formula  symmetry  theory  remark  maximum zone-center phonon frequency (no LO-TO splitting) [1/cm]
SrIrCo  Imma, No. 74  SevenNet-0 (machine-learned potential)  without LO-TO splitting  179